First-principles data

[PBE] Ti2CN(11-20) (R-3m), 9.1 Å film: work function = 3.63 eV
[PBEsol] intermetallic MgPb(100) (Pmma), 16.0 Å film (remark: doubtful: the cells may differ in a second way, such as a distortion that only some of them made, so their differences needn't come from the stated change): density of states within about 0.2 eV of the Fermi level = 0.400 states/eV per atom
[MACE-MPA-0 (machine-learned potential)] hafnium tungsten nitride HfWN2 (P-6): volume = 11.5 Å³/atom
[PBE] In2GaAl3P6 (Cm): formation energy = -0.45 eV/atom